Calculated properties

Q: What does PET-OMat-S (machine-learned potential) give for Ni5PdAgBi in Amm2?
A: The elastic Debye temperature is 287.8 K.

Task: estimate the DFT-r2SCAN result for the (001) face of NiPt$_6$Co$_5$ in #71 (t$_{film}$ = 5.6 Å).
Answer: work function 5.07 eV